First-principles data

Calculations on Zn2SnGeN4 (Pc) with GAM (remark: doubtful: it includes the strain energy of another functional's geometry) yield an E_mix (ref. ZnGeN2 and ZnSnN2, both Pna21) of 5.604 meV atom⁻¹.